DFT results

r2SCAN gives USbBi [P4/nmm] ((001) in-plane biaxial strain of +3.6%) a volume of 30.8 Å³/atom.
PET-OMat-S (machine-learned potential) predicts that Ga6AlPSb6 [Imm2] (-3% biaxial strain in the (001) plane) has a volume of 27.5 Å³/atom.
HSE06 gives HgSnBi2 [Fm-3m] a volume of 28.3 Å³/atom.
PBEsol predicts that RhCo₂Ni₂Al₅ [P4/mmm] has a volume of 11.8 Å³/atom.
PBEsol predicts that GaBSb₂ [R3m] has a volume of 22.9 Å³/atom.
r2SCAN gives Ga₃B₂SbN₃As₃ [P31m] (at a pressure of 1.5 GPa) a volume of 14.7 Å³/atom.
PET-MAD-S 1.6 (machine-learned potential) gives ZrPt₆Cu [P4/mmm] (at a pressure of 4 GPa) a volume of 15.1 Å³/atom.
PBEsol gives PbSi₇C₃Ge₅ [R3m] a volume of 17.9 Å³/atom.
MACE-MPA-0 (machine-learned potential) predicts that In₄AlAs₅ [Cm] ((100) in-plane biaxial strain of -0.75%) has a volume of 28.0 Å³/atom.
PBEsol gives CoAuAl [F-43m] (remark: not the ground state) a volume of 16.6 Å³/atom.
EAM (force field) predicts that PtCu3 [Pm-3m] has a volume of 11.8 Å³/atom.
HSE06 gives Cu₂GeSTe₂ [Imm2] a volume of 24.0 Å³/atom.